{"compound": "the (33-65) twin boundary in WC-type TaN", "method": "LDA + Landauer transport", "remark": "the same calculation in r2SCAN missed its lab check on pure metals' clean boundaries; a lower structure may exist; sensitive to the cell, as the crystal has few channels; its magnetic state is unsure", "resistance-area product [fΩ m²]": 45.7, "average probability of electron reflection [%]": 65.7, "Landauer conductance per unit cross-sectional area [×10¹⁵ S/m²]": 0.01438}
{"compound": "amorphous InGaZnO4 surface with 6.9 OH groups per nm²", "system": "band of the antisymmetric deformation of CH3 bonded to C (2 modes per cell) at the reacting site before the step O-H* + O-ZnEt* → (O)2Zn* + C2H6 (earlier: ZnEt2 binds at O-H and loses Et as C2H6), lateral cell size 1.2 nm²", "method": "r2SCAN+rVV10", "remark": "not checked against measurements; one small patch, and a learned potential made the glass", "IR intensity per cell with the field normal to the surface [km/mol]": 1.7}
{"compound": "amorphous In-Ga-Zn oxide (In:Ga:Zn = 1:4:1)", "system": "O atom (bonded to 1 In and 2 Ga; 2.98 Å from the defect) at an O vacancy (charge 0; the missing O was bonded to 1 In, 1 Ga and 1 Zn; nearest metals Ga at 1.5 Å, In at 1.6 Å, Zn at 2.2 Å, Ga at 3.3 Å and Ga at 3.6 Å)", "method": "r2SCAN", "remark": "not checked against measurements; a learned potential made the glass; with the core hole its sign may differ", "initial-state O 1s core-level binding energy shift relative to the O average in the defect-free film [eV]": -0.05, "defect-induced initial-state shift in the O 1s binding energy of the same atom [eV]": 0.11}
{"compound": "h-BN", "space_group": "P63/mmc", "system": "B on N's site next to B on N's site, at the measured lattice, charge -1, spin 1/2, about Cs symmetry, nucleus: B with 2 N at 1.43 to 1.44 Å and 1 B at 1.60 Å, 1.6 Å from the atom with the most spin, mean of 2 alike", "method": "PBEsol on HSE06 geometries", "isotropic hyperfine parameter a for ¹¹B [MHz]": 13.9, "axial part b of the boron-11 hyperfine tensor (where A∥ = a + 2b) [MHz]": 5.11, "¹¹B nuclear quadrupole coupling eQV_zz/h [MHz]": 3.95, "spin density integrated over the atom's Voronoi cell [electrons]": 0.071}
{"compound": "alpha-Al2O3", "space_group": "R-3c", "system": "F on O's site next to Ge on Al's site, charge -1, spin 1/2, about C1 symmetry, nucleus: O with 4 Al at 1.87 to 1.99 Å, 2.86 Å from the atom with the most spin", "method": "HSE06", "remark": "this charge is never the stable one", "isotropic part of the ¹⁷O hyperfine tensor [MHz]": -41.6, "A_dip(¹⁷O) (A∥ = A_iso + 2A_dip) [MHz]": -4.10, "e²qQ/h for ¹⁷O [MHz]": 2.26, "nuclear quadrupole coupling asymmetry η": 0.40, "spin density integrated over the atom's Voronoi cell [electrons]": 0.042, "l = 0 projected spin population in the atom's PAW sphere [electrons]": 0.004}
{"compound": "Hf–O rupture in Hf(OH)3–OTi(OH)3 by H3O⁺-accompanied HF in aqueous medium (cluster model, doped or mixed HfO2)", "system": "pathway with the new ligand coordinating to the metal first, 3 additional explicit waters, preformed etchant complex at 1 mol/L", "method": "r2SCAN-D4/SMD//B3LYP-D4", "remark": "this method missed its lab check; includes the metal's uptake of water; the metal may hold too few waters; forms with a further bridge, which can be much lower, were left out", "first transition-state free energy referenced to the reactants at infinite separation (hafnium–fluorine bond formation, 25 °C) [kJ mol⁻¹]": -56.2, "relative Gibbs energy of intermediate 1 (bond intact, new group other than H2O on the metal center, 25 °C, separated reactants = 0) [kJ mol⁻¹]": -132.9, "ΔG(separated reactants → Int2) at 25 °C, with the bond still intact and a new ligand other than water on the metal [kJ mol⁻¹]": -117.7, "ΔG(TS3, Hf–O cleavage) vs. separated reactants at 25 °C [kJ mol⁻¹]": -70.6}
{"compound": "the reaction ZrCp2Cl2* + AlCl2* → ZrCp2Cl* + AlCl3* on Al-terminated D023-ZrAl3(110)", "method": "harmonic transition-state theory on optB88-vdW//rev-vdW-DF2", "remark": "the same calculation in rev-vdW-DF2 missed its lab check on barriers", "log10 of the site-normalized backward rate constant in s⁻¹ at unit coverages, 300 °C": 9.1}
{"compound": "reaction MoOCl4(g) + 3 SiH3CH3(g) → MoSi2(s) + SiCl4(g) + CO(g) + 6 H2(g) + 2 CH3(g)", "method": "RPBE//rev-vdW-DF2", "remark": "this method missed its lab check, putting depositions too far uphill", "ZPE-uncorrected reaction energy (electronic energies only) [eV]": 3.03, "reaction Gibbs energy at 200 °C with all gaseous species at partial pressures of 1 bar [eV]": -0.93, "reaction Gibbs energy at 300 °C with all gaseous species at partial pressures of 1 bar [eV]": -1.62, "reaction Gibbs energy at 400 °C with all gaseous species at partial pressures of 1 bar [eV]": -2.31}
{"compound": "acetic acid adsorbed on diamond(111), with one H on each top C atom", "system": "adsorbed as the whole molecule, 1.14 per square nanometre", "method": "ωB97M-V//r2SCAN+rVV10", "remark": "not checked against measurements", "E_ads (negative for stable adsorption) [eV]": -0.33}
{"compound": "(010)-oriented β-Ga2O3 with a hydroxylated surface, 5.8 terminal and 5.8 bridge-bonded OH per nm²", "system": "reaction O-H* + O-ZnEt* → (O)2Zn* + C2H6 (later ligand exchange; following O-H* + ZnEt2 → O-ZnEt* + C2H6; the grafted Zn is bonded to one O and two OH of the surface), 1.37 nm² slab cell", "method": "rev-vdW-DF2//r2SCAN+rVV10", "remark": "r2SCAN+rVV10 missed its lab check on barriers; a higher saddle may lie on the way", "forward reaction barrier, Ea,fwd [eV]": 1.29, "reverse activation energy from the adsorbed products [eV]": 1.59}
{"compound": "the reaction SiH2I2* → SiHI2* + H* on Ni-terminated δ-Ni2Si(100) (axes b < a < c) precovered with 5.7 I per nm²", "system": "1.05 nm² cell", "method": "harmonic transition-state theory on r2SCAN+rVV10//rev-vdW-DF2", "remark": "the same calculation in rev-vdW-DF2 missed its lab check on clean surfaces' barriers; an adsorbed state may be short-lived", "200 °C forward rate constant, log10(k/s⁻¹)": 11.1, "300 °C forward rate constant, log10(k/s⁻¹)": 11.4, "400 °C forward rate constant, log10(k/s⁻¹)": 11.7}
{"compound": "Ge(100)-(2×1):H,SH in which every dimer carries one SH and one H and every SH sits on the same side of the row", "system": "etch step (*Ge)2(*GeH)Ge(SH) + H2O(g) + H2O(g) → (*Ge)2(*GeH)Ge(OH) + H2O(g) + H2S(g) (H2O replacing SH, with a second H2O as the proton's relay), site Ge starting with bonds to S at 2.26 Å and to Ge at 2.45, 2.46, 2.50 Å, 1.28 nm² cell", "method": "r2SCAN+rVV10", "Ge-O separation at the saddle point (bond formed in the reaction) [angstrom]": 1.87, "O-H separation at the saddle point (bond formed in the reaction) [angstrom]": 1.01, "S-H separation at the saddle point (bond formed in the reaction) [angstrom]": 1.60, "r‡(O-H), shorter of two cleaved bonds [angstrom]": 1.26, "O-H distance at the transition state, a bond that the reaction breaks, longer of two [angstrom]": 1.61, "Ge-S separation at the saddle point (bond broken in the reaction) [angstrom]": 2.76}